Computed values

crystal, space group, system, functional, result
K2CdSiTe4, -, "(100) surface slab, about 13 Å thick (on the ordered crystal's own axes), with S for the outermost Te", DFT (PBEsol), average distance from each atom to its closest neighbor 2.704 angstrom; vertical distance between the top and bottom atoms 10.54 angstrom; distance from a substituted site to the nearest host atom in the film 2.145 angstrom
TiTaC, P3m1, "(11-20) surface, 7.6 Å film", DFT (r2SCAN), work function 3.3 eV
ordered AlP0.4As0.4Sb0.2, "R3m, #160", -, DFT (PBEsol), cell volume per atom 23 Å³ per atom
TlTaSe3, "Pnma, #62", "(001) surface, 14.7 Å film", AM05, ionization energy 5.1 eV